reaction Hf(cyclo[CCHCHCHCH])(N(CH3)2)3* → Hf(N(CH3)2)3* + cyclo[CCHCHCHCH]* on Si-terminated HfSi(210) (axes b < c < a) by rev-vdW-DF2 => Hf-C separation at the saddle point for the dissociating bond 2.62 angstrom, absolute value of the transition-state imaginary frequency, frozen slab 27 cm^-1, Q_ads^TS (Bader, net) -1.31 e, ΔE_ZPE‡ for the forward reaction -0.01 eV